Calculated properties

HSE06 hybrid DFT predicts that an N vacancy near the interface of Al0.5Ga0.5N strained in-plane to the GaN(0001) lattice (6.1 Å into the GaN from interface 2, the N face, (000-1), of GaN against Al0.5Ga0.5N, at a site bonded to 4 Ga) (remark: one site in one model; this method missed its lab check) has a transition level above valence band of Al0.5Ga0.5N (+1/0) of 3.32 eV, a transition level below conduction band of Al0.5Ga0.5N (+1/0) of 0.82 eV, a transition level above valence band of GaN (0/-1) of 3.16 eV, a transition level below conduction band of GaN (0/-1) of 0.05 eV, a transition level above valence band of Al0.5Ga0.5N (0/-1) of 3.39 eV and a transition level below conduction band of Al0.5Ga0.5N (0/-1) of 0.76 eV.